Simulation summary

Within r²SCAN+rVV10, NaSb (#194) (starting from the wurtzite structure) is found to have a density of states within about 0.2 eV of the Fermi level of 0.675 states/eV per atom.

InBP2 (P-4m2) was studied in LDA, where its bulk modulus equals 105 GPa.